DFT results

Crystal	Space group	Case	Method	Remark	Result
CuGaO2	Pna21	In substituting for Ga, 6.25% In	r²SCAN	-	lattice parameter a 5.382 Å; lattice constant b 6.495 Å; c lattice constant 5.444 Å; mean dopant–neighbour distance over the 4 closest atoms 2.080 Å; per-atom volume change ΔV/V0 1.087 %
CoPd	P-3m1	(10-10) surface, 9.1 Å film	r²SCAN	-	WF 4.80 eV
CuAg3N4C4O4	P-1	-	HSE06+D3(BJ)	-	absorption edge at α = 10 μm⁻¹ 3.947 eV; R(589 nm) 13.33 %; refractive index n (λ = 589 nm) 2.150; Im(ñ) at 589 nm 0.000; refractive index n (λ = 193 nm) 1.920; Im(ñ) at 193 nm 1.646
Hf3S2SeTe3	-	neutral Se-on-Te antisite in a sheet, 36-atom cell	HSE12	doubtful	IP 5.40 eV
TiNiAl2	P4/mmm	(110) slab, thickness t = 4.0 Å	MS1	doubtful: it includes the strain energy of another functional's geometry	surface energy σ 1.78 J/m²
Y2OS2	P21/c	substitutional iodine impurity at the sulfur site (5-fold site), 1 in every 16 substituted	DD-r2SCANH	-	calculated largest gap near EF 3.207 eV; total spin magnetic moment of the cell 1 μ_B; largest atomic spin magnetic moment 0.092 μ_B
Sn2HfSiO6	R3	sheet, 3 layers	optB88-vdW	-	calculated direct gap Eg,dir 3.123 eV
RuRh3Al8	Immm	-	r²SCAN	-	volume per atom 13.9 Å3/atom
Pd5Au2Cu	I4/mmm	Ag substituting for Pd (next to 4 Au and 8 Pd), 1 in 20	r²SCAN	-	lattice parameter a 5.527 Å; c lattice constant 7.990 Å; mean dopant–neighbour distance over the 12 closest atoms 2.795 Å; per-atom volume change ΔV/V0 0.448 %
ScIn3AlN5	Imm2	-	GGA-PBEsol	-	electron band mass 0.12 m_0
wurtzite zinc sulfide	-	substitutional chromium impurity at the zinc site, 25% Cr doping	r²SCAN	-	lattice parameter a 3.794 Å; c lattice constant 6.381 Å; mean dopant–neighbour distance over the 4 closest atoms 2.390 Å; per-atom volume change ΔV/V0 1.535 %
Y8Bi3SbTe4	R-3m	substitutional selenium impurity at the tellurium site (site 1 of 2), 1 in every 8 substituted	r²SCAN	-	electronic DOS in a window of about ±0.4 eV centered on the Fermi energy 0.407 states/eV per atom
Mg2Ge2PAs3	C2	substitutional tin impurity at the germanium site, 1 in every 8 substituted	r2SCAN+D3(BJ)-ATM+SOC	-	calculated largest gap near EF 1.359 eV; calculated energy of the lowest unoccupied state relative to the highest occupied state 1.359 eV
Mo2SSeTe2	-	neutral missing selenium atom in a sheet, cell size N_atoms = 36	HSE	doubtful	IP 5.49 eV
V2IrC	P63/mmc	(11-20) slab, thickness t = 4.2 Å	PET-OMat-S (machine-learned potential)	-	surface energy σ 3.01 J/m²
Rb3GaF6	P-1	substitutional cobalt impurity at the gallium site, 1 in every 4 substituted	r2SCAN+rVV10	-	calculated energy of the lowest unoccupied state relative to the highest occupied state 1.151 eV